We ran r2SCAN meta-GGA on a Ga atom (neighbours O at 1.82, 1.83 and 1.86 Å; nearest metal Zn at 2.98 Å; 1.74 Å from the defect) with the most spin in its sphere at an O vacancy (charge +1; the missing O was bonded to 3 Ga and 1 Zn; nearest metals Ga at 1.7 Å, Ga at 1.9 Å, Ga at 2.3 Å, Zn at 2.4 Å and Ga at 3.1 Å) in amorphous Ga-Zn oxide (Ga:Zn = 1:2) (remark: not checked against measurements; a learned potential made the glass; this method's Ga and In couplings were 30 to 70% too small in two measured radicals; the isotropic part lacks core polarization; this form is never the stable one in HSE06) and found that its isotropic hyperfine parameter for ⁶⁹Ga is 792 MHz, its smallest-magnitude ⁶⁹Ga A-tensor principal value is 738 MHz, its principal ⁶⁹Ga hyperfine coupling constant of intermediate magnitude is 740 MHz and its ⁶⁹Ga hyperfine principal value (largest in magnitude) is 900 MHz. We ran LAK on r2SCAN geometries on a Ga atom (neighbours O at 1.81, 1.92, 1.97 and 2.05 Å; H at 1.70 Å; nearest metal Ga at 3.01 Å; 1.7 Å from the defect) at an O vacancy holding one H (charge 0; as H on metal; the missing O was bonded to 3 Ga; nearest metals Ga at 1.9 Å, Ga at 2.2 Å, Ga at 2.3 Å, Ga at 3.0 Å and Ga at 3.5 Å) in amorphous Ga2O3 (remark: not checked against measurements; a learned potential made the glass; the isotropic part lacks core polarization; this form is never the stable one in HSE06) and found that its isotropic hyperfine parameter for ⁶⁹Ga is 179 MHz, its smallest-magnitude ⁶⁹Ga A-tensor principal value is 170 MHz, its principal ⁶⁹Ga hyperfine coupling constant of intermediate magnitude is 171 MHz and its ⁶⁹Ga hyperfine principal value (largest in magnitude) is 195 MHz. We ran LAK on r2SCAN geometries on a Ga atom (neighbours O at 1.82 and 1.83 Å; H at 1.72 Å; nearest metal In at 3.02 Å; 1.72 Å from the defect) with the most spin in its sphere at an O vacancy holding one H (charge 0; as H on metal; the missing O was bonded to 3 In; nearest metals Ga at 2.0 Å, In at 2.3 Å, In at 2.3 Å, In at 2.6 Å and In at 3.7 Å) in amorphous In-Ga-Zn-O (In:Ga:Zn = 4:1:1) (remark: not checked against measurements; a learned potential made the glass; the structure isn't a minimum in HSE06; it may ionize in a larger cell; the isotropic part lacks core polarization; this form is never the stable one in HSE06) and found that its isotropic hyperfine parameter for ⁶⁹Ga is 2194 MHz, its smallest-magnitude ⁶⁹Ga A-tensor principal value is 2115 MHz, its principal ⁶⁹Ga hyperfine coupling constant of intermediate magnitude is 2118 MHz and its ⁶⁹Ga hyperfine principal value (largest in magnitude) is 2349 MHz. When the metal with the most spin at an O vacancy holding one H (charge 0; with one electron trapped on metals) in amorphous In-Ga-Zn oxide (In:Ga:Zn = 3:1:1) is calculated with LAK on r2SCAN geometries (remark: not checked against measurements; a learned potential made the glass; the isotropic part lacks core polarization; such forms are almost never the stable ones; most sites may ionize in a larger cell; some sites aren't minima in HSE06; some sites have a separate and much higher structure than the next lower charge's), the average Fermi contact coupling A_iso of ⁶⁹Ga over the 4 sites where that is Ga is 2835 MHz, the minimum ⁶⁹Ga A_iso over 4 sites where that is Ga is 1203 MHz, the highest isotropic hyperfine constant a_iso for ⁶⁹Ga of 4 sites where that is Ga is 3847 MHz and the variation (1σ) of the isotropic hyperfine coupling constant of the ⁶⁹Ga nucleus over 4 sites where that metal is Ga is 1207 MHz. We ran HSE06 on r2SCAN geometries on a Ga atom (neighbours O at 1.82, 1.84, 1.84 and 1.84 Å; nearest metal In at 2.97 Å; 4.52 Å from the defect) at an O vacancy (charge +1; the missing O was bonded to 2 Ga and 1 Zn; nearest metals Ga at 1.7 Å, Zn at 1.7 Å, Ga at 2.9 Å, Ga at 3.1 Å and Ga at 3.3 Å) in amorphous In-Ga-Zn oxide (In:Ga:Zn = 1:4:1) (remark: not checked against measurements; a learned potential made the glass; this method's Ga and In couplings were 30 to 70% too small in two measured radicals; the isotropic part lacks core polarization; this form is never the stable one in HSE06) and found that its isotropic hyperfine parameter for ⁶⁹Ga is 59.9 MHz, its smallest-magnitude ⁶⁹Ga A-tensor principal value is 57.6 MHz, its principal ⁶⁹Ga hyperfine coupling constant of intermediate magnitude is 58.0 MHz and its ⁶⁹Ga hyperfine principal value (largest in magnitude) is 64.3 MHz. We ran r2SCAN meta-GGA on a Ga atom (neighbours O at 1.87, 1.89, 1.92, 1.95 and 2.19 Å; nearest metal Zn at 2.85 Å; 4.44 Å from the defect) at an O vacancy holding one H (charge 0; as H on metal; the missing O was bonded to 2 Ga and 1 Zn; nearest metals Ga at 1.8 Å, Ga at 1.8 Å, Ga at 3.5 Å, Zn at 3.6 Å and Zn at 3.6 Å) in amorphous Ga-Zn oxide (Ga:Zn = 1:1) (remark: not checked against measurements; a learned potential made the glass; this method's Ga and In couplings were 30 to 70% too small in two measured radicals; the isotropic part lacks core polarization; this form is never the stable one in HSE06) and found that its isotropic hyperfine parameter for ⁶⁹Ga is 52.1 MHz, its smallest-magnitude ⁶⁹Ga A-tensor principal value is 50.9 MHz, its principal ⁶⁹Ga hyperfine coupling constant of intermediate magnitude is 51.4 MHz and its ⁶⁹Ga hyperfine principal value (largest in magnitude) is 54.1 MHz. We ran LAK on r2SCAN geometries on a Ga atom (neighbours O at 1.84, 1.85 and 1.89 Å; nearest metal Zn at 2.90 Å; 1.97 Å from the defect) with the most spin in its sphere at an O vacancy holding one H (charge 0; as H on metal; the missing O was bonded to 1 In, 1 Ga and 2 Zn; nearest metals Ga at 2.0 Å, Zn at 2.2 Å, In at 2.3 Å, Zn at 2.4 Å and In at 3.5 Å) in InGaZnO4 in the amorphous state (remark: not checked against measurements; a learned potential made the glass; it may ionize in a larger cell; the isotropic part lacks core polarization; this form is never the stable one in HSE06) and found that its isotropic hyperfine parameter for ⁶⁹Ga is 3511 MHz, its smallest-magnitude ⁶⁹Ga A-tensor principal value is 3433 MHz, its principal ⁶⁹Ga hyperfine coupling constant of intermediate magnitude is 3434 MHz and its ⁶⁹Ga hyperfine principal value (largest in magnitude) is 3665 MHz. We ran LAK on r2SCAN geometries on a Ga atom (neighbours O at 1.84, 1.84 and 1.86 Å; nearest metal Ga at 2.70 Å; 1.93 Å from the defect) with the most spin in its sphere at an O vacancy holding one H (charge 0; as H on metal; the missing O was bonded to 3 Ga and 1 Zn; nearest metals Ga at 1.6 Å, Ga at 1.9 Å, Ga at 2.0 Å, Zn at 2.6 Å and Ga at 3.5 Å) in amorphous Ga-Zn oxide (Ga:Zn = 5:1) (remark: not checked against measurements; a learned potential made the glass; the isotropic part lacks core polarization; this form is never the stable one in HSE06) and found that its isotropic hyperfine parameter for ⁶⁹Ga is 2125 MHz, its smallest-magnitude ⁶⁹Ga A-tensor principal value is 2042 MHz, its principal ⁶⁹Ga hyperfine coupling constant of intermediate magnitude is 2046 MHz and its ⁶⁹Ga hyperfine principal value (largest in magnitude) is 2287 MHz. When a Ga atom (neighbours O at 1.89, 1.96 and 2.20 Å; H at 1.79 Å; nearest metal Ga at 2.83 Å; 1.79 Å from the defect) with the most spin in its sphere at an O vacancy holding one H (charge 0; as H on metal; the missing O was bonded to 1 In, 1 Ga and 1 Zn; nearest metals In at 2.0 Å, Zn at 2.2 Å, Ga at 2.4 Å, Zn at 3.1 Å and Zn at 3.2 Å) in amorphous In-Ga-Zn-O (In:Ga:Zn = 1:1:2) is calculated with HSE06 on r2SCAN geometries (remark: not checked against measurements; a learned potential made the glass; it may ionize in a larger cell; this method's Ga and In couplings were 30 to 70% too small in two measured radicals; the isotropic part lacks core polarization; this form is never the stable one in HSE06), the isotropic hyperfine parameter for ⁶⁹Ga is 3760 MHz, the smallest-magnitude ⁶⁹Ga A-tensor principal value is 3702 MHz, the principal ⁶⁹Ga hyperfine coupling constant of intermediate magnitude is 3710 MHz and the ⁶⁹Ga hyperfine principal value (largest in magnitude) is 3867 MHz. We ran r2SCAN meta-GGA on a Ga atom (neighbours O at 1.87, 1.88, 1.90 and 2.02 Å; nearest metal Zn at 2.83 Å; 1.85 Å from the defect) at an O vacancy with one H 3.7 Å away (charge 0; as H on metal; the missing O was bonded to 1 In and 2 Ga; the metals nearest to the vacant site are In at 1.7 Å, Ga at 1.8 Å, In at 2.7 Å, Ga at 2.8 Å and Ga at 3.2 Å) in amorphous In-Ga-Zn oxide (In:Ga:Zn = 1:2:1) (remark: not checked against measurements; a learned potential made the glass; it may ionize in a larger cell; this method's Ga and In couplings were 30 to 70% too small in two measured radicals; the isotropic part lacks core polarization; this form is never the stable one in HSE06) and found that its isotropic hyperfine parameter for ⁶⁹Ga is 868 MHz, its smallest-magnitude ⁶⁹Ga A-tensor principal value is 838 MHz, its principal ⁶⁹Ga hyperfine coupling constant of intermediate magnitude is 841 MHz and its ⁶⁹Ga hyperfine principal value (largest in magnitude) is 924 MHz. When a Ga atom (neighbours O at 1.82, 1.86, 1.90 and 1.94 Å; nearest metal Ga at 3.13 Å; 3.87 Å from the defect) at an O vacancy holding one H (charge 0; as H on metal; the missing O was bonded to 2 Ga and 2 Zn; nearest metals Ga at 1.8 Å, Ga at 2.0 Å, Zn at 2.1 Å, Zn at 2.7 Å and Zn at 2.8 Å) in amorphous Ga-Zn oxide (Ga:Zn = 2:1) is calculated with LAK on r2SCAN geometries (remark: not checked against measurements; a learned potential made the glass; the isotropic part lacks core polarization; this form is never the stable one in HSE06), the isotropic hyperfine parameter for ⁶⁹Ga is 205 MHz, the smallest-magnitude ⁶⁹Ga A-tensor principal value is 201 MHz, the principal ⁶⁹Ga hyperfine coupling constant of intermediate magnitude is 201 MHz and the ⁶⁹Ga hyperfine principal value (largest in magnitude) is 214 MHz.